{"compound": "C16H4Cl4N4", "space_group": "P-1", "method": "rVV10", "remark": "doubtful", "hole effective mass m_h* harmonically averaged over directions [m₀]": 1.191}
{"compound": "TiSiSe", "space_group": "P4/nmm", "method": "PBEsol", "C44 [GPa]": 95.75, "Poisson's ratio (Voigt–Reuss–Hill average)": 0.209, "longitudinal wave velocity of the polycrystalline aggregate [km s⁻¹]": 6.640, "polycrystalline transverse sound velocity [km s⁻¹]": 4.027, "Θ_D (elastic) [K]": 528.6}
{"compound": "Tl2LiMnH6", "space_group": "P-3m1", "system": "at the lattice parameters of Cs2LiMnH6", "method": "HSE06", "remark": "doubtful", "calculated E_gap [eV]": 1.2}
{"compound": "InHf3Bi5", "space_group": "P6/mmm", "method": "PET-OMat-S (machine-learned potential)", "C11 [GPa]": 105.7, "C12 [GPa]": 49.65, "C13 [GPa]": 15.29, "C33 [GPa]": 66.55, "C44 [GPa]": -1.72}
{"compound": "bromine (Br)", "space_group": "P21/c", "method": "HSE06+D3(BJ)", "calculated E_gap [eV]": 2.2}
{"compound": "TiHf2NbO8", "space_group": "Cm", "system": "+2.4% uniaxial strain along [001]", "method": "r²SCAN", "atomic volume [Å^3/atom]": 13}
{"compound": "Ca3Mg3In2Ga", "space_group": "P-62m", "method": "AM05", "atomic volume [Å^3/atom]": 26}
{"compound": "VClBr3", "space_group": "Pmn21", "system": "at 1 GPa", "method": "rev-vdW-DF2", "calculated E_gap [eV]": 0.0}
{"compound": "RbIrS2", "space_group": "P-3m1", "method": "r2SCAN+D3(BJ)", "static relative permittivity": 10}
{"compound": "UTi2", "space_group": "Fd-3m", "method": "HSE06", "remark": "doubtful: it includes the strain energy of another functional's geometry", "formation enthalpy [eV per atom]": 0.5}
{"compound": "NaIBr6", "space_group": "P-1", "method": "r²SCAN", "CBM effective mass [m₀]": 0.88}
{"compound": "lead titanate (PbTiO3)", "space_group": "R3c", "method": "DSH", "calculated E_gap [eV]": 4.0}